Simulation summary

| crystal | case | functional | remark | result |
|---|---|---|---|---|
| corundum (Al₂O₃) | Zr-C pair (ZrAl–CO), q = +1 | r2SCAN | such values missed their lab check, which had only other elements | initial-state Al 2p core-level binding energy shift relative to the pristine crystal for an atom 2.1 Å from the defect center 0.08 eV; initial-state Al 2p core-level binding energy shift relative to the pristine crystal for an atom 2.2 Å from the defect center -0.16 eV; initial-state Al 2p core-level binding energy shift relative to the pristine crystal for an atom 2.7 Å from the defect center -0.05 eV; initial-state Al 2p core-level binding energy shift relative to the pristine crystal for an atom 3.0 Å from the defect center 0.48 eV |
| rhombohedral LaAlO₃ | vacancy-Hf pair (VO–HfAl), q = +1 | r2SCAN | such values missed their lab check, which had only other elements | initial-state Al 2p core-level binding energy shift relative to the pristine crystal for an atom 2.8 Å from the defect center 0.17 eV; lanthanum 3d initial-state chemical shift in binding energy, referenced to the perfect lattice and averaged over the 2 atoms in the lower-valued of 2 distinct sets lying 2.9 Å from the centre of the defect -0.07 eV; initial-state chemical shift of the lanthanum 3d binding energy, referenced to the perfect lattice, for the atom with the higher value of 2 distinct kinds lying 2.9 Å from the centre of the defect -0.01 eV; initial-state La 3d core-level binding energy shift relative to the pristine crystal for an atom 3.0 Å from the defect center -0.06 eV; ΔEB(La 3d) relative to the perfect crystal (initial state, mean of 2 atoms 4.0 Å from the defect centre) 0.22 eV |
| wurtzite AlN | vacancy-Zn pair (VN–ZnAl), q = +2 | r2SCAN | such values missed their lab check, which had only other elements | ΔEB(Al 2p) relative to the perfect crystal (initial state, mean of 2 atoms 2.9 Å from the defect centre) 1.75 eV; initial-state Al 2p core-level binding energy shift relative to the pristine crystal for an atom 3.1 Å from the defect center 1.38 eV; initial-state Al 2p core-level binding energy shift relative to the pristine crystal for an atom 3.2 Å from the defect center 0.52 eV; ΔEB(Al 2p) relative to the perfect crystal (initial state, mean of 2 atoms 3.6 Å from the defect centre) 0.53 eV; ΔEB(Al 2p) relative to the perfect crystal (initial state, mean of 2 atoms 3.8 Å from the defect centre) 0.52 eV |